Simulation summary

## Au_Ni substitutional defect in amorphous Ni55W45, site-averaged
r²SCAN results
remark: not checked against measurements; a learned potential made the glass; some hops end in hardly any well; only 1 site gave a value; sites were chosen for an easy hop of the host's atom
vacancy exchange barrier with a neighboring Ni vacancy: 1.78 eV